an O vacancy in amorphous Ga-Zn oxide (Ga:Zn = 5:1), mean over sites
functional: DD-PBE0
remark: a learned potential made the glass; not checked against measurements; only 4 of 32 sites gave a value; in r2SCAN it would probably ionise first at some sites
lowest single-hop barrier (charge 0, the O about it rearrange, while its electrons stay on the same two metals): 1.29 eV

Cs (cesium) (P6_3/mmc, #194), r2SCAN-relaxed structure
functional: DFT (r2SCAN)
ρλ along the a axis at constant λ: 32.0 ×10⁻¹⁶ Ω m²
product of bulk resistivity and electron mean free path for current along c, with constant mean free path: 31.7 ×10⁻¹⁶ Ω m²
constant-mean-free-path ρλ (harmonic mean over the three principal axes): 31.9 ×10⁻¹⁶ Ω m²

cation-codoped polar orthorhombic Hf0.5Zr0.5O2 containing Ge (3.12% of cation sites) and Ti (3.12% of cation sites), 0 GPa, Hf15Zr15GeTiO64 quasirandom supercell, single configuration, single domain, 1-axis on the long axis, 3-axis on the polarization vector as defined from cubic fluorite
functional: DFT (r2SCAN)
remark: not checked against measurements
elastic modulus C44: 83 GPa
elastic modulus C55: 69 GPa
elastic modulus C66: 112 GPa

an isolated pair of neutral Se and Sn atoms, lowest electronic state found, relative to the separate atoms
functional: scalar-relativistic LDA
remark: not checked against measurements
interatomic potential energy U(r) at r = 2.2 Å: -5.622 eV

gas-phase dissociative attachment (e + Bi(OH)3 → OH⁻ + Bi(OH)2)
functional: B2GP-PLYP-D3(BJ)//ωB97X-D3(BJ)
remark: not checked against measurements
thermochemical reaction threshold ΔE(0 K): 1.63 eV

the reaction CH2CHC* → CHCHC* + H* on Ir(111)
functional: r2SCAN+rVV10//rev-vdW-DF2
remark: the same calculation in rev-vdW-DF2 missed its lab check
activation energy (E_a) relative to the adsorbed reactant state: 0.63 eV

transition state of the gas-phase reaction Hf(MeCp)2(CH3)2 + cyclo[CH2SiH2CH2SiH2] → Hf(CH2SiH2CH2SiH2CH3)(MeCp)2(CH3), singlet path; second reactant: a molecular model of a carbosilane ring of two Si; surface modeled: a low-k organosilicate
functional: ωB97X-D3(BJ)
remark: another of the model's groups binds in the highest saddle, which may lie too low
magnitude of the imaginary vibrational frequency: 168 1/cm
bond length d_Hf–Si of the additional bond between the two reacting species: 3.07 Å
Hf-Si MBO (additional reactant–reactant bond): 0.19
bond length d_Hf–H of the additional bond between the two reacting species: 2.28 Å
Hf-H MBO (additional reactant–reactant bond): 0.15
Hirshfeld group charge Q of the atoms originating from the first reactant: 0.19 e

hydroxylated monoclinic ZrO2(-111), with 4.5 bridging OH per nm², reaction O-H* + HfCp2Me2 → O-Hf(C5H5)2Me* + CH4 (HfCp2Me2 = bis(cyclopentadienyl)dimethylhafnium), 1.33 nm² cell
functional: ωB97M-V//r2SCAN+rVV10
remark: not checked against measurements
reaction energy from the separated reactants to the adsorbed products: -2.67 eV
reaction energy between isolated reactants and isolated products: -2.59 eV
ΔE_des (gaseous product): 0.08 eV

amorphous In-Ga-Zn-O (In:Ga:Zn = 10:1:1), O atom (bonded to 3 In and 1 Ga at 1.86 to 2.37 Å), defect-free, melt-quenched sample 3
functional: DFT (r2SCAN)
remark: such values missed their lab check; a learned potential made the glass
¹⁷O quadrupolar coupling constant C_Q: -3.01 MHz
asymmetry parameter η of the electric field gradient tensor: 0.76

amorphous In-Ga-Zn-O (In:Ga:Zn = 4:2:3), In atom (neighbours O at 2.11, 2.13, 2.20, 2.33 and 2.34 Å; H at 1.81 Å; nearest metal Ga at 2.97 Å; 1.81 Å from the defect) at an O vacancy holding two H (charge 0; as two H on metals; the missing O was bonded to 3 In and 1 Zn; nearest metals Zn at 2.1 Å, In at 2.2 Å, In at 2.3 Å, In at 2.5 Å and Zn at 3.1 Å)
functional: LAK ΔSCF on r2SCAN geometries
remark: not checked against measurements; a learned potential made the glass
In 3d BE shift vs. mean In BE of the defect-free film: -0.08 eV

ZnInGaO4 (indium gallium zinc oxide) (R3m, #160), Pt incorporated on the Ga sublattice, chemical potentials referenced to the elemental phases
functional: hybrid DFT (HSE06)
remark: a hybrid suits this metal reservoir poorly; not checked against measurements
defect formation energy E^f for a mid-gap Fermi level: 5.56 eV
ground-state defect charge for E_F − E_V = E_g/2: 0.00 e
E_f(q = +1, E_F = E_VBM): 4.57 eV
E_f(q = 0, E_F = E_VBM): 5.56 eV
E_f(q = -1, E_F = E_VBM): 7.65 eV

the gas-phase dissociative electron attachment e⁻ + Ru(O)H → RuH⁻ + O
functional: PBE0-D3(BJ)//ωB97X-D3(BJ)
remark: not checked against measurements
thermochemical reaction threshold ΔE(0 K): 4.19 eV

Nb3B3C (Cmcm, #63), r2SCAN cell and atomic positions, with b > a > c
functional: HSE06 + Boltzmann transport with a constant mean free path
remark: the same calculation in r2SCAN missed its lab check; so anisotropic that a polycrystal's value can lie far from the mean
ordinary R_H at 295 K (H ∥ a, low-field limit, negative if electron-like): -6.35 ×10⁻¹⁰ m³/C
initial slope dρ_H/dB of the ordinary Hall resistivity for B ∥ b at 295 K (negative if electron-like): -1.43 ×10⁻¹⁰ m³/C
R_H (ordinary, B → 0, B ∥ c, T = 295 K, negative if electron-like): -5.84 ×10⁻¹⁰ m³/C
directionally averaged low-field Hall coefficient R_0 at T = 295 K: -4.54 ×10⁻¹⁰ m³/C

cubic yttrium oxide (Ia-3, #206), Pt at an interstitial site, growth conditions chosen to minimise the dopant's formation energy, Pt chemical potential 0 eV referenced to the element
functional: r2SCAN with HSE06 band edges
remark: a lower state may be missing; not checked against measurements
defect formation energy E^f for a mid-gap Fermi level: 4.02 eV

(101) face of alpha-cristobalite SiO2 carrying 4.9 hydroxyls per square nanometre as single silanols, intact adsorbed GaMe3, 0.61 nm⁻² coverage
functional: r2SCAN on r2SCAN+rVV10 geometries
change in vacuum level on adsorption (after minus before): -0.01 eV

the gas-phase ion-pair formation e⁻ + Zr(MeCp)Me(OMe) → Zr(MeCp)(OMe)⁺ + CH3⁻ + e⁻
functional: B2GP-PLYP-D3(BJ)//ωB97X-D3(BJ)
remark: not checked against measurements
thermochemical reaction threshold ΔE(0 K): 8.63 eV